## HfSi2O6 (C222), P = 4 GPa
PBEsol results
calculated smallest direct gap: 5.145 eV

## MoSeTe (P-3m1), +1.5% (0001) biaxial strain
rev-vdW-DF2 results
calculated band gap: 0.39 eV